| Formula | Symmetry | Case | Functional | Remark | Result |
|---|---|---|---|---|---|
| ordered HfTa0.5Nb0.5Cr4 | P-4m2 | 1/1 SL | TM | - | density of states N(E) averaged over approximately EF ± 0.4 eV 0.720 states/eV per atom |
| Tl6Zr | Fm-3m | - | DFT (LDA) | - | density of states N(E) averaged over approximately EF ± 0.4 eV 0.548 states/eV per atom |
| Ba2Cu3MgSb4 | P-4m2 | - | DFT (LDA) | - | density of states N(E) averaged over approximately EF ± 0.4 eV 0.184 states/eV per atom |
| AlNiTcTi | F-43m | - | mBEEF | doubtful: the average over energy may be far from the value at the Fermi level itself, and can even change the other way | density of states N(E) averaged over approximately EF ± 0.4 eV 0.278 states/eV per atom |
| InB2 | P6/mmm | - | DFT-r2SCAN | - | density of states N(E) averaged over approximately EF ± 0.4 eV 0.261 states/eV per atom; modulus of rigidity (Hill average) 43.84 GPa; E_Hill 116.7 GPa; elastic modulus C11 337.3 GPa; elastic modulus C12 75.81 GPa; elastic modulus C13 84.14 GPa |
| ordered Ba0.25Sr0.75InP | I4mm | - | DFT-HSE06 | - | density of states N(E) averaged over approximately EF ± 0.4 eV 0.184 states/eV per atom |
| Co2HfNi2Pt | Imm2 | 3/3 SL | DFT-PBEsol | - | density of states N(E) averaged over approximately EF ± 0.4 eV 1.217 states/eV per atom; spin polarization P close to the Fermi level -45.74 %; max. atomic spin moment ms 1.411 μ_B |
| CoGeIr | P4/nmm | - | MS2 | doubtful: the cells may be in different spin or electronic states, so their differences needn't come from the stated change | density of states N(E) averaged over approximately EF ± 0.4 eV 0.533 states/eV per atom |
| tin ditelluride | P63mc | - | SOGGA | - | density of states N(E) averaged over approximately EF ± 0.4 eV 0.554 states/eV per atom |
| Ca2InIrPd | Pmmn | 2/2 SL | SOGGA11 | - | density of states N(E) averaged over approximately EF ± 0.4 eV 0.458 states/eV per atom |
| InPdPtY | P63mc | - | TPSS | - | density of states N(E) averaged over approximately EF ± 0.4 eV 0.534 states/eV per atom |
| 1T-niobium ditelluride | P-3m1 | - | DFT (LDA) | - | density of states N(E) averaged over approximately EF ± 0.4 eV 0.621 states/eV per atom |
| Al2Co2Ge | P-3m1 | - | vdW-DF-cx | - | density of states N(E) averaged over approximately EF ± 0.4 eV 0.609 states/eV per atom |
| W2B3 | Cmcm | - | DFT-r2SCAN | - | density of states N(E) averaged over approximately EF ± 0.4 eV 0.369 states/eV per atom |
| HfSe2TaTe2 | Cm | - | DFT-HSE06 | - | density of states N(E) averaged over approximately EF ± 0.4 eV 0.358 states/eV per atom |
| BaCa2Mg | P4mm | - | DFT-PBEsol | - | density of states N(E) averaged over approximately EF ± 0.4 eV 1.162 states/eV per atom; modulus of rigidity (Hill average) 8.55 GPa; E_Hill 21.96 GPa; elastic modulus C11 24.58 GPa; elastic modulus C12 12.45 GPa; elastic modulus C13 15.58 GPa |